Ba5 Li1 Nb4 O15 in R-3m / r2SCAN / bulk modulus (K) 131 GPa
Pd2 S3 Sr1 in P41212 / r2SCAN / bulk modulus (K) 48.9 GPa
La4N2S3 in Pnnm / r2SCAN / bulk modulus (K) 43.9 GPa
Ba7 Br2 Cl12 in P-6 / r²SCAN+rVV10 / bulk modulus (K) 34.8 GPa
Co3 In2 O8 in C2/m / r²SCAN+U / bulk modulus (K) 198 GPa
As3 Co1 Mn3 Ru2 in Amm2 / r2SCAN / bulk modulus (K) 150 GPa
Pt2 Sr13 in P-1 / r2SCAN / bulk modulus (K) 14.1 GPa
Co3 Fe1 P4 in Pm / r2SCAN / bulk modulus (K) 210 GPa
Au6 Mg5 Ti1 in Immm / r2SCAN / bulk modulus (K) 96.7 GPa
Ca1 Sr8 in I4/mmm / r2SCAN / bulk modulus (K) 11.5 GPa
Al5 Cu1 Se8 in C2 / r2SCAN / bulk modulus (K) 45.3 GPa
Sc1 Ti3 in P63/mmc / r2SCAN / bulk modulus (K) 87.9 GPa